{"formula": "Ca₃Al₄Si₂", "sg": "C2/m", "xc": "r2SCAN", "nearest neighbours (Al–Si) [Å]": 2.44, "nearest neighbours (Ca–Al) [Å]": 3.21}
{"formula": "CaMg₇Zn₅", "sg": "Imm2", "xc": "r2SCAN", "nearest neighbours (Zn–Zn) [Å]": 2.70, "nearest neighbours (Mg–Zn) [Å]": 2.78, "nearest neighbours (Ca–Mg) [Å]": 3.30}
{"formula": "Y₂OTe₂", "sg": "C2/m", "xc": "r2SCAN+rVV10", "nearest neighbours (Y–O) [Å]": 2.29, "nearest neighbours (Y–Te) [Å]": 3.04}
{"formula": "Fe₂Ni₅Cu", "sg": "I4/mmm", "xc": "r2SCAN", "nearest neighbours (Fe–Ni) [Å]": 2.48, "nearest neighbours (Ni–Cu) [Å]": 2.48, "nearest neighbours (Ni–Ni) [Å]": 2.48}
{"formula": "YNi2Ga2B", "sg": "P4/mmm", "xc": "r2SCAN", "nearest neighbours (Ni–B) [Å]": 1.99, "nearest neighbours (Ni–Ga) [Å]": 2.44, "nearest neighbours (Y–B) [Å]": 2.68}
{"formula": "SrAgCu₂F₈", "sg": "I4̄", "xc": "r2SCAN", "nearest neighbours (Cu–F) [Å]": 1.82, "nearest neighbours (Ag–F) [Å]": 2.30, "nearest neighbours (Sr–F) [Å]": 2.45}
{"formula": "NbMn₂Pd₉", "sg": "P4/mmm", "xc": "r2SCAN", "nearest neighbours (Mn–Pd) [Å]": 2.73, "nearest neighbours (Nb–Pd) [Å]": 2.75, "nearest neighbours (Pd–Pd) [Å]": 2.75}
{"formula": "Cr₃GeN", "sg": "P4̄m2", "xc": "r2SCAN", "nearest neighbours (Cr–N) [Å]": 1.99, "nearest neighbours (Cr–Ge) [Å]": 2.63}
{"formula": "Ca₂AuSi₂", "sg": "C2/m", "xc": "r2SCAN", "nearest neighbours (Si–Si) [Å]": 2.31, "nearest neighbours (Au–Si) [Å]": 2.51, "nearest neighbours (Ca–Si) [Å]": 3.06, "nearest neighbours (Ca–Au) [Å]": 3.11}
{"formula": "tantalum(IV) sulfide", "sg": "C2/m", "xc": "r2SCAN+rVV10", "nearest neighbours (Ta–S) [Å]": 2.41}
{"formula": "Ba₂SrPt₄Sb₃", "sg": "P4̄m2", "xc": "r2SCAN+rVV10", "nearest neighbours (Pt–Sb) [Å]": 2.62, "nearest neighbours (Sr–Pt) [Å]": 2.89, "nearest neighbours (Ba–Pt) [Å]": 3.50}
{"formula": "Ba₂Cd₂P₃", "sg": "C2/m", "xc": "r2SCAN+rVV10", "nearest neighbours (P–P) [Å]": 2.25, "nearest neighbours (Cd–P) [Å]": 2.63, "nearest neighbours (Ba–P) [Å]": 3.18}
{"formula": "La₂Rh₄GaP₃", "sg": "P4̄m2", "xc": "r2SCAN", "nearest neighbours (Rh–P) [Å]": 2.37, "nearest neighbours (Rh–Ga) [Å]": 2.45, "nearest neighbours (La–Rh) [Å]": 3.16}
{"formula": "SrGaSn₂", "sg": "C2/c", "xc": "r2SCAN", "nearest neighbours (Ga–Sn) [Å]": 2.74, "nearest neighbours (Sr–Ga) [Å]": 3.39}
{"formula": "Tl₃RhO₃", "sg": "P2₁/m", "xc": "r2SCAN+rVV10", "nearest neighbours (Rh–O) [Å]": 2.06, "nearest neighbours (Tl–O) [Å]": 2.34}
{"formula": "Ta₄Nb₂C₃As₃", "sg": "C2/c", "xc": "r2SCAN", "nearest neighbours (Ta–C) [Å]": 2.21, "nearest neighbours (Nb–C) [Å]": 2.25, "nearest neighbours (Nb–As) [Å]": 2.65}
{"formula": "Cs₂Sc₂Sb₂O₇", "sg": "P3̄m1", "xc": "r2SCAN", "nearest neighbours (Sc–O) [Å]": 1.90, "nearest neighbours (Sb–O) [Å]": 1.95, "nearest neighbours (Cs–O) [Å]": 3.27}
{"formula": "Ba4Ag3Au", "sg": "Pmm2", "xc": "r2SCAN", "nearest neighbours (Ag–Ag) [Å]": 2.97, "nearest neighbours (Ag–Au) [Å]": 3.04, "nearest neighbours (Ba–Ag) [Å]": 3.44, "nearest neighbours (Ba–Au) [Å]": 3.44}
{"formula": "Y₃Rh₂Sn₇", "sg": "Cmmm", "xc": "r2SCAN", "nearest neighbours (Rh–Sn) [Å]": 2.52, "nearest neighbours (Y–Sn) [Å]": 3.23}
{"formula": "Ba2Pt4Ga3Si", "sg": "P-4m2", "xc": "r2SCAN", "nearest neighbours (Pt–Ga) [Å]": 2.53, "nearest neighbours (Pt–Si) [Å]": 2.53, "nearest neighbours (Ba–Pt) [Å]": 3.40}
{"formula": "Ta5Mn", "sg": "C2/m", "xc": "r2SCAN", "nearest neighbours (Ta–Mn) [Å]": 2.70, "nearest neighbours (Ta–Ta) [Å]": 2.78}
{"formula": "K₃CeBr₆", "sg": "P2₁/c", "xc": "r2SCAN+U", "nearest neighbours (Ce–Br) [Å]": 2.91, "nearest neighbours (K–Br) [Å]": 3.20}
{"formula": "Mg₄Cu₂Zn", "sg": "R3̄m", "xc": "r2SCAN", "nearest neighbours (Mg–Cu) [Å]": 2.64, "nearest neighbours (Mg–Zn) [Å]": 2.77}
{"formula": "Nd₃S₂Cl₅", "sg": "P2₁/c", "xc": "r2SCAN+rVV10", "nearest neighbours (Nd–S) [Å]": 2.75, "nearest neighbours (Nd–Cl) [Å]": 2.80}